DFT results

With TM, we obtain for an isolated sheet of Zr2TiSnTe8 [P2/m] (1 layer) a DOS within ~0.2 eV of EF of 0.272 states/eV per atom.
Calculations on ScPtCu [I4mm] with PBEsol yield a formation energy of -0.7 eV per atom.
With PBEsol+DMFT, we obtain for Fe6Ga2B [P-62m] a maximum long-time d-shell magnetic moment in the paramagnetic phase of 1.702 μB and a highest instantaneous on-site magnetic moment of the d electrons of 2.261 μB.
Calculations on the (101) Mg2Pt4Pd2B surface [I4/mmm] (18.6 Å film) with r²SCAN+rVV10 yield a surface energy σ of 2.0 J m⁻².